Formula	Space group	Case	Method	Remark	Substitution energy E_sub [eV]
molybdenum carbide (MoC)	P63/mmc, no. 194	In-on-Mo substitution, substitution level 1/18	PBE	doubtful: it includes the strain energy of another functional's geometry	4.64
Ba2OI2	Ibam, no. 72	Cl-on-O substitution, substitution level 1/10	r2SCAN	doubtful	2.28
ordered In0.75Ga0.25Se	P3m1, no. 156	Sb-on-Se substitution (site 2 of 4), substitution level 1/16	MACE-MPA-0+D3(BJ) (machine-learned potential)	-	1.65
In2Fe2CSe	P4mm, no. 99	Cl-on-Se substitution, substitution level 1/4	PBEsol	-	0.96
bcc In	-	substitutional Cd dopant, substitution level 1/32	PBE	-	-0.04
ZnSiN2	P3m1, no. 156	In-on-Zn substitution, substitution level 1/9	SevenNet-l3i5 (machine-learned potential)	-	1.01
zirconium platinum silicide (ZrPtSi2)	Pmn21, no. 31	Ir-on-Pt substitution, substitution level 1/8	r2SCAN	doubtful: it includes the strain energy of another functional's geometry	-0.20
ordered PbSn2S1.5Se1.5	Pm, no. 6	Cl-on-Se substitution (site 1 of 3), substitution level 1/6	PBE	doubtful: it includes the strain energy of another functional's geometry	-0.09